## CCHCHCCCH₂CC(ads) on Ir(211)
rev-vdW-DF2 results
shortest C–Ir bond length between adsorbate and surface: 1.89 Å
longest C–C bond in the adsorbed species: 1.54 Å

## amorphous SiO₂ bearing 4.1 OH groups per square nanometer, N atom (in C3H10N, which has no bond to the surface; bonded to H and 3 C; donating an H bond to O) of reacted NMe3 (turned into C3H10N (with H from the slab, with no bond to the surface)), surface coverage 0.69 nm⁻²
r2SCAN on r2SCAN+rVV10 geometries results
remark: one small patch, and a learned potential made the glass; the surface is metastable, as it has a lower form; other products may be lower
net Bader charge of the nitrogen atom in the ground state: -1.18 e
Bader charge of N with the core hole (hole charge included): -1.18 e
Bader electron gain ΔN of the adsorbate in response to core ionization (overestimates the transferred charge): 0.12

## (2×2)-O_hcp/Ru(0001) at θ_O = 0.25, Si atom (bonded to F and 3 C) of intact adsorbed SiMe3F, surface coverage 0.99 nm⁻²
r2SCAN ΔSCF on r2SCAN+rVV10 geometries results
remark: not checked against measurements
initial-state part of the Si 2p3/2 shift (relative to Si bonded to F and 3 C in gaseous SiMe3F, after adding the adsorbate-free surface's work function): 1.27 eV

## hcp Ru(0001) / 7.1 N atoms per nm² / fcc Rh(111) junction, layers bottom-up, max. strain 0.3%, close-packed directions parallel
GGA-PBEsol results
remark: the same calculation in r2SCAN missed its lab check; an idealized interface
W_sep at the weakest cut: 3.09 J/m2